Computed values

r2SCAN+rVV10 with HSE06 band edges gives Sb_Sn in monoclinic Bi₃InSn₂Se₈ (C2/m) a (0/+) defect level above the top of the valence band of 0.65 eV and a (0/+) defect level below the bottom of the conduction band of 0.00 eV. HSE06 predicts that O vacancy in NaHf2(AsO4)3 (R-3c) (site 36f at 0.01 0.19 0.19) (remark: further charges may be stable) has a (0/2+) defect level above the top of the valence band of 1.99 eV and a (0/2+) defect level below the bottom of the conduction band of 4.20 eV.